A periodically ordered alloy containing 1 C_As per 8 As lattice sites in GaAs in F-43m (Ga8As7C (F-43m), uncharged cell, stretched in the [111] direction with all other strains free to relax) was studied in DFT (r2SCAN), where its transverse strain (perpendicular to the load and to [1-10], at 1% tensile strain) equals -0.2 %, its transverse strain (perpendicular to the load and to [1-10], at 2.5% tensile strain) equals -0.5 %, its transverse strain (perpendicular to the load and to [1-10], at 5% tensile strain) equals -1.0 %, its transverse strain (perpendicular to the load and to [1-10], at 7.5% tensile strain) equals -1.4 %, its transverse strain (perpendicular to the load and to [1-10], at 10% tensile strain) equals -1.7 % and its transverse strain (perpendicular to the load and to [1-10], at 12.5% tensile strain) equals -1.9 %. Within DFT (r2SCAN), Ge in Fd-3m (tensile loading in the [110] direction, uniaxial stress state) is found to have a transverse strain (perpendicular to the load and to [001], at 1% tensile strain) of 0.0 %, a transverse strain (perpendicular to the load and to [001], at 2.5% tensile strain) of 0.0 %, a transverse strain (perpendicular to the load and to [001], at 5% tensile strain) of -0.1 %, a transverse strain (perpendicular to the load and to [001], at 7.5% tensile strain) of -0.1 %, a transverse strain (perpendicular to the load and to [001], at 10% tensile strain) of -0.1 % and a transverse strain (perpendicular to the load and to [001], at 12.5% tensile strain) of 0.0 %. Within DFT (r2SCAN), HfO2 in P21/c (baddeleyite, a < b < c, β = 100°, uniaxial tensile stress along [10-1]) is found to have a transverse strain (along [010], at 10.4% tensile strain) of -3.4 %, a transverse strain (along [010], at 11.2% tensile strain) of -3.7 % and a transverse strain (along [010], at 12.5% tensile strain) of -4.1 %. CoSi2 in Fm-3m (CaF2-type, under uniaxial tensile stress along [110]) was studied in DFT (r2SCAN) (remark: past the first instability in r2SCAN), where its transverse strain (along [001], at 15% tensile strain) equals -4.8 %, its transverse strain (along [001], at 16.2% tensile strain) equals -4.7 %, its transverse strain (along [001], at 16.9% tensile strain) equals -3.3 %, its transverse strain (along [001], at 17.2% tensile strain) equals -2.8 % and its transverse strain (along [001], at 17.5% tensile strain) equals 3.6 %. AlN in P63mc (wurtzite structure, in tension along [2-1-10], other stresses relaxed) was studied in DFT (r2SCAN), where its transverse strain (along [0001], at 15% tensile strain) equals -4.2 %, its transverse strain (along [0001], at 16.5% tensile strain) equals -5.4 %, its transverse strain (along [0001], at 17% tensile strain) equals -6.0 %, its transverse strain (along [0001], at 17.5% tensile strain) equals -6.5 % and its transverse strain (along [0001], at 17.8% tensile strain) equals -7.7 %. MoSi2 in I4/mmm (C11b-type, [001] compression, transverse and shear stresses relaxed) was studied in DFT (r2SCAN), where its transverse strain (along [100], at 12% compressive strain) equals 2.9 %, its transverse strain (along [100], at 14% compressive strain) equals 3.7 % and its transverse strain (along [100], at 16% compressive strain) equals 4.8 %. Ru in P63/mmc (pulled along [0001] under a steady isostatic pressure of 8 GPa, otherwise free to deform, stress and strain zeroed after pressurization) was studied in DFT (r2SCAN) (remark: past the first instability in r2SCAN), where its transverse strain (along [2-1-10], at 10% tensile strain) equals -1.8 %, its transverse strain (along [2-1-10], at 12.5% tensile strain) equals -2.1 %, its transverse strain (along [2-1-10], at 15% tensile strain) equals -2.5 %, its transverse strain (along [2-1-10], at 17.5% tensile strain) equals -2.9 %, its transverse strain (along [2-1-10], at 20% tensile strain) equals -3.3 % and its transverse strain (along [2-1-10], at 22.5% tensile strain) equals -3.8 %. W in Im-3m (tensile loading in the [110] direction, uniaxial stress state) was studied in DFT (r2SCAN) (remark: past the first instability in r2SCAN), where its transverse strain (perpendicular to the load and to [001], at 22.5% tensile strain) equals -3.6 %, its transverse strain (perpendicular to the load and to [001], at 25% tensile strain) equals -3.5 %, its transverse strain (perpendicular to the load and to [001], at 27.5% tensile strain) equals -3.5 %, its transverse strain (perpendicular to the load and to [001], at 30% tensile strain) equals -3.3 %, its transverse strain (perpendicular to the load and to [001], at 32.5% tensile strain) equals -3.3 % and its transverse strain (perpendicular to the load and to [001], at 35% tensile strain) equals -3.2 %. Within DFT (r2SCAN), a periodically ordered alloy containing 1 Sc_In per 8 In lattice sites in InP in F-43m (In7ScP8 (F-43m), uncharged cell, stretched in the [111] direction with all other strains free to relax) is found to have a transverse strain (perpendicular to the load and to [1-10], at 15% tensile strain) of -2.6 %, a transverse strain (perpendicular to the load and to [1-10], at 16.8% tensile strain) of -2.7 %, a transverse strain (perpendicular to the load and to [1-10], at 17.5% tensile strain) of -2.7 %, a transverse strain (perpendicular to the load and to [1-10], at 18.8% tensile strain) of -2.6 % and a transverse strain (perpendicular to the load and to [1-10], at 20% tensile strain) of -2.5 %. Within DFT (r2SCAN), NiAl in Pm-3m (under a constant hydrostatic pressure of 4 GPa, in tension along [111], other stresses relaxed, stress and strain counted from the hydrostatic state) (remark: past the first instability in r2SCAN) is found to have a transverse strain (along [1-10], at 15% tensile strain) of -3.0 %, a transverse strain (along [1-10], at 17.5% tensile strain) of -3.5 %, a transverse strain (along [1-10], at 20% tensile strain) of -4.0 %, a transverse strain (along [1-10], at 22.5% tensile strain) of -4.5 %, a transverse strain (along [1-10], at 25% tensile strain) of -5.0 % and a transverse strain (along [1-10], at 27.5% tensile strain) of -5.4 %. Within DFT (r2SCAN), WSi2 in I4/mmm (C11b structure, in tension along [101], other stresses relaxed) is found to have a transverse strain (perpendicular to the load and to [010], at 1% tensile strain) of -0.1 %, a transverse strain (perpendicular to the load and to [010], at 2.5% tensile strain) of -0.3 %, a transverse strain (perpendicular to the load and to [010], at 5% tensile strain) of -0.6 %, a transverse strain (perpendicular to the load and to [010], at 7.5% tensile strain) of -0.9 % and a transverse strain (perpendicular to the load and to [010], at 10% tensile strain) of -1.2 %. Within DFT (r2SCAN), NiSi in Pnma (MnP structure with b < a < c, under uniaxial tensile stress in the [011] direction) (remark: the structure may change to another form before the highest stress; past the peak, where the crystal may have given way) is found to have a transverse strain (along [100], at 19.7% tensile strain) of -7.4 %. Within DFT (r2SCAN), Ta in Im-3m (under a constant hydrostatic pressure of 4 GPa, in tension along [111], other stresses relaxed, stress and strain counted from the hydrostatic state) is found to have a transverse strain (perpendicular to the load and to [1-10], at 1% tensile strain) of -0.3 %, a transverse strain (perpendicular to the load and to [1-10], at 2.5% tensile strain) of -0.8 %, a transverse strain (perpendicular to the load and to [1-10], at 5% tensile strain) of -1.6 %, a transverse strain (perpendicular to the load and to [1-10], at 7.5% tensile strain) of -2.4 % and a transverse strain (perpendicular to the load and to [1-10], at 8.8% tensile strain) of -2.9 %. Within DFT (r2SCAN), InSb in F-43m (in tension along [100], other stresses relaxed) is found to have a transverse strain (along [010], at 15% tensile strain) of -4.1 %, a transverse strain (along [010], at 17.5% tensile strain) of -4.6 %, a transverse strain (along [010], at 20% tensile strain) of -5.1 %, a transverse strain (along [010], at 22.5% tensile strain) of -5.5 %, a transverse strain (along [010], at 25% tensile strain) of -6.2 % and a transverse strain (along [010], at 27.5% tensile strain) of -6.8 %. Within DFT (r2SCAN), CdTe in F-43m (tensile loading in the [111] direction, uniaxial stress state) is found to have a transverse strain (along [1-10], at 1% tensile strain) of -0.3 %, a transverse strain (along [1-10], at 2.5% tensile strain) of -0.7 %, a transverse strain (along [1-10], at 5% tensile strain) of -1.3 %, a transverse strain (along [1-10], at 7.5% tensile strain) of -1.9 %, a transverse strain (along [1-10], at 10% tensile strain) of -2.4 % and a transverse strain (along [1-10], at 12.5% tensile strain) of -2.8 %. TaN in P-6m2 (structure type WC, compressive load ∥ [0001], other σij = 0) was studied in DFT (r2SCAN) (remark: past the first instability in r2SCAN), where its transverse strain (along [2-1-10], at 22% compressive strain) equals 6.2 %, its transverse strain (along [2-1-10], at 24% compressive strain) equals 7.3 %, its transverse strain (along [2-1-10], at 25% compressive strain) equals 8.6 %, its transverse strain (along [2-1-10], at 25.5% compressive strain) equals 9.5 % and its transverse strain (along [2-1-10], at 26% compressive strain) equals 11.0 %. Al in Fm-3m (in tension along [111], other stresses relaxed) was studied in DFT (r2SCAN), where its transverse strain (along [1-10], at 15% tensile strain) equals -2.5 %. BaTiO3 in P4mm (tetragonal perovskite structure, in tension along [001], other stresses relaxed) was studied in DFT (r2SCAN) (remark: in r2SCAN the structure is unstable, or nearly so, even before it's strained; the structure may change to another form before the highest stress), where its transverse strain (along [100], at 42.5% tensile strain) equals -7.1 %, its transverse strain (along [100], at 45% tensile strain) equals -7.3 %, its transverse strain (along [100], at 47.5% tensile strain) equals -7.4 %, its transverse strain (along [100], at 50% tensile strain) equals -7.5 %, its transverse strain (along [100], at 52.5% tensile strain) equals -7.3 % and its transverse strain (along [100], at 53.6% tensile strain) equals -7.2 %. Within DFT (r2SCAN), C in Fd-3m (in compression along [110], other stresses relaxed) is found to have a transverse strain (along [001], at 22.8% compressive strain) of 2.6 %, a transverse strain (along [001], at 24% compressive strain) of 2.5 %, a transverse strain (along [001], at 24.5% compressive strain) of 2.6 %, a transverse strain (along [001], at 25% compressive strain) of 2.5 % and a transverse strain (along [001], at 26% compressive strain) of 3.0 %. RuAl in Pm-3m (pulled along [111] under a steady isostatic pressure of 4 GPa, otherwise free to deform, stress and strain zeroed after pressurization) was studied in DFT (r2SCAN) (remark: run without spin, though a magnetic state lies lower at the highest stress; past the first instability in r2SCAN), where its transverse strain (perpendicular to the load and to [1-10], at 15% tensile strain) equals -3.7 %, its transverse strain (perpendicular to the load and to [1-10], at 17.5% tensile strain) equals -4.3 %, its transverse strain (perpendicular to the load and to [1-10], at 20% tensile strain) equals -5.0 %, its transverse strain (perpendicular to the load and to [1-10], at 22.5% tensile strain) equals -5.6 %, its transverse strain (perpendicular to the load and to [1-10], at 25% tensile strain) equals -6.2 % and its transverse strain (perpendicular to the load and to [1-10], at 27.5% tensile strain) equals -6.7 %. Mo in Im-3m (tensile loading in the [111] direction, uniaxial stress state) was studied in DFT (r2SCAN), where its transverse strain (perpendicular to the load and to [1-10], at 1% tensile strain) equals -0.3 %, its transverse strain (perpendicular to the load and to [1-10], at 2.5% tensile strain) equals -0.8 %, its transverse strain (perpendicular to the load and to [1-10], at 5% tensile strain) equals -1.6 %, its transverse strain (perpendicular to the load and to [1-10], at 7.5% tensile strain) equals -2.3 %, its transverse strain (perpendicular to the load and to [1-10], at 10% tensile strain) equals -3.0 % and its transverse strain (perpendicular to the load and to [1-10], at 12.5% tensile strain) equals -3.7 %. Within DFT (r2SCAN), LiTaO3 in R3c (LiNbO3-type structure, in tension along [10-10], other stresses relaxed) is found to have a transverse strain (perpendicular to the load and to [-12-10], at 10% tensile strain) of -1.6 %. NbN in Fm-3m (tensile loading in the [111] direction, uniaxial stress state) was studied in DFT (r2SCAN) (remark: in r2SCAN the structure is unstable, or nearly so, even before it's strained), where its transverse strain (perpendicular to the load and to [1-10], at 15% tensile strain) equals -5.4 %, its transverse strain (perpendicular to the load and to [1-10], at 17.5% tensile strain) equals -6.0 %, its transverse strain (perpendicular to the load and to [1-10], at 20% tensile strain) equals -6.5 %, its transverse strain (perpendicular to the load and to [1-10], at 22.5% tensile strain) equals -6.9 %, its transverse strain (perpendicular to the load and to [1-10], at 25% tensile strain) equals -7.3 % and its transverse strain (perpendicular to the load and to [1-10], at 27.5% tensile strain) equals -7.5 %. Within DFT (r2SCAN), TiSi2 in Fddd (C54 phase, b < a < c, uniaxial tension along [010], all other stress components relaxed) is found to have a transverse strain (perpendicular to the load and to [100], at 15% tensile strain) of -2.6 %, a transverse strain (perpendicular to the load and to [100], at 17.5% tensile strain) of -3.1 %, a transverse strain (perpendicular to the load and to [100], at 20% tensile strain) of -3.5 % and a transverse strain (perpendicular to the load and to [100], at 22.5% tensile strain) of -3.9 %.